First-principles data

Task: estimate the r²SCAN+U shifted to the HSE06 gap result for AcFeO3 (Imma).
Answer: refractive index n (λ → ∞) 2.22, electronic contribution to the dielectric constant 4.91, refractive index n (λ = 589 nm) 2.29, long-wavelength birefringence 0.020, Δn(589 nm) 0.022 and Vd 21

Q: What does r²SCAN+rVV10 give for Rb2Pa2PuSe6 (C2/m)?
A: The spin polarization P of the electric current is 100 %.